{"compound": "Hf1 S1 Se5 Zr2", "space_group": "Cm", "method": "rev-vdW-DF2", "remark": "doubtful", "electron effective mass [electron masses]": 0.47}
{"compound": "KRhTe2", "space_group": "R-3m", "method": "BEEF-vdW", "formation energy [eV per atom]": -0.60}
{"compound": "rocksaline MgMoN2", "system": "(10-10) plane strained biaxially by -4.5%, remaining dimensions unchanged", "method": "rSCAN", "energy relative to the unstrained cell [meV/atom]": 91.42, "mean in-plane stress, positive in tension [GPa]": -37.53}
{"compound": "Be2 P3 Sb1 Si2", "space_group": "C2", "method": "PBEsol", "bulk modulus [GPa]": 87}
{"compound": "Cs5AgCl4", "space_group": "I4/mmm", "system": "+1.6% uniaxial strain along [001]", "method": "r²SCAN+SOC", "volume [Å³ per atom]": 45.4}
{"compound": "B3 In1 N4", "space_group": "P-43m", "method": "TASK", "remark": "doubtful", "hole mass (harmonic mean over directions) [m_e]": 0.890}
{"compound": "CdZnS2", "space_group": "R3m", "method": "r2SCAN", "lattice constant a [Å]": 3.965, "lattice constant c [Å]": 39.44, "density [g/cm³]": 4.490, "mean distance to the nearest neighbour [Å]": 2.402}
{"compound": "Hg2 Se1 Te4 Zn3", "space_group": "R3m", "method": "PET-OMAD-S+D3(BJ) (machine-learned potential)", "volume [Å³ per atom]": 28.4}
{"compound": "VRh intermetallic", "space_group": "P2/m", "system": "+1% equibiaxial strain in (001)", "method": "PBEsol", "calculated band gap [eV]": 0.00}
{"compound": "lutetium tantalum nitride LuTaN2", "space_group": "P6_3/mmc", "method": "TM", "density of states within about 0.2 eV of the Fermi level [states/eV per atom]": 0.022}
{"compound": "Li2CuNi5 intermetallic", "space_group": "I4/mmm", "method": "PBEsol+SOC", "magnetic moment [μB per atom]": 0.20}
{"compound": "F2 Ge1 Pb2 Te2", "space_group": "P-4m2", "method": "PET-MAD-S 1.6 (machine-learned potential)", "formation energy [eV per atom]": -1.15}
{"compound": "Mo3Al5 intermetallic", "space_group": "Fmm2", "method": "MACE-MPA-0 (machine-learned potential)", "remark": "without LO-TO splitting", "highest zone-center phonon [cm⁻¹]": 348}
{"compound": "C6 Si1 Sn1", "space_group": "P3m1", "method": "HSE06", "calculated band gap [eV]": 0.00}
{"compound": "strontium magnesium sulfide SrMg3S4", "space_group": "Cmmm", "method": "PBEsol", "hole mass (harmonic mean over directions) [m_e]": 0.514, "shear modulus (Hill average) [GPa]": 43.33, "Young's modulus (Hill average) [GPa]": 107.7, "Poisson's ratio (Hill average)": 0.243, "longitudinal speed of sound in a polycrystal [km/s]": 6.468}
{"compound": "Pb2Zn2SSe3", "space_group": "R3m", "method": "LDA", "volume [Å³ per atom]": 26.6}
{"compound": "NbFe2In intermetallic", "space_group": "Fm-3m", "method": "PBEsol", "formation energy [eV per atom]": -0.04}
{"compound": "Cs4AuIBrCl", "space_group": "P2/m", "method": "r2SCAN", "formation energy [eV per atom]": -1.64}
{"compound": "magnesium zinc oxide MgZn3O4", "space_group": "P3m1", "system": "+0.75% [0001] uniaxial strain", "method": "CHGNet 0.3.0 (machine-learned potential)", "volume [Å³ per atom]": 12.4}
{"compound": "AuSn2In intermetallic", "space_group": "P4/mmm", "method": "r2SCAN", "volume [Å³ per atom]": 24.0}
{"compound": "K2AgIrCl6", "space_group": "P-3m1", "system": "+0.5% uniaxial strain along [1-100]", "method": "HSE06", "lowest optical phonon at the zone centre (negative if imaginary) [cm⁻¹]": -37.93}
{"compound": "Mo4VRu", "space_group": "P4/mmm", "method": "HSE12s", "density of states within about 0.2 eV of the Fermi level [states/eV per atom]": 0.618}
{"compound": "Nb1 S3 Se1 Ti1", "space_group": "Cm", "method": "HSE06", "density of states within about 0.2 eV of the Fermi level [states/eV per atom]": 0.326}
{"compound": "Ti2ZnAl intermetallic", "space_group": "P4/mmm", "method": "HSE06", "bulk modulus [GPa]": 117}